DFT results

Task: estimate the hybrid DFT (HSE06) result for SrFe₂O₄ (P2₁/c, no. 14).
Answer: calculated smallest valence-to-conduction band separation at the same k-point 4.53 eV

Q: What does r2SCAN+rVV10 give for Cs₃CrSe₄ (Aem2, no. 39)?
A: The net spin moment is 0.12 μ_B/atom.

Q: What does hybrid DFT (HSE06) give for Sr₃CoSb₂O₉ (C2/m, no. 12)?
A: The max abs(m) in Co atomic spheres is 2.62 μ_B.

Q: What does DFT (r2SCAN) give for Sc₄GeC₂Bi (P6̄m2, no. 187)?
A: The principal component of the electric field gradient at the germanium site is -25.2 ×10²¹ V/m², the Ge quadrupolar asymmetry parameter η_Q is 0.00, the unsigned quadrupole coupling constant (QCC) of Ge is 119 MHz, the maximum germanium nuclear quadrupole resonance (NQR) frequency is 19.9 MHz, the principal component of the electric field gradient at the carbon site is 0.48 ×10²¹ V/m² and the C quadrupolar asymmetry parameter η_Q is 0.00.

Q: What does r2SCAN+rVV10 give for RbAgPuBr₆ (P3̄1c, no. 163)?
A: The absolute value of the spin moment μ_S at the Pu site (SOC included) is 3.83 μ_B.

Task: estimate the DFT (r2SCAN) result for Ca₄IrSn (C2/c, no. 15).
Answer: absorptive part of the interband relative permittivity at 0.5 eV 30, absorptive part of the interband relative permittivity at 0.75 eV 25, absorptive part of the interband relative permittivity at 1 eV 16, absorptive part of the interband relative permittivity at 1.25 eV 17, absorptive part of the interband relative permittivity at 1.5 eV 17 and absorptive part of the interband relative permittivity at 2 eV 13

In experiments on RhSbSe (P213), the density is 8.56 g/cm³ (pyrite type, 298 K, ordered, X-ray density).
Task: estimate the DFT (r2SCAN) result for RhSbSe (P213).
Answer: G-modulus 75.1 GPa, E 187 GPa, negative ratio of transverse to axial strain 0.25, theoretical density 8.36 g cm⁻³, K 122 GPa and A_U 0.18

Task: estimate the r2SCAN+rVV10 result for Rb2HgAuI6 (C2/m).
Answer: minimum mercury–iodine bond distance d_min 2.68 angstrom, minimum gold–iodine bond distance d_min 2.76 angstrom and minimum rubidium–iodine bond distance d_min 3.70 angstrom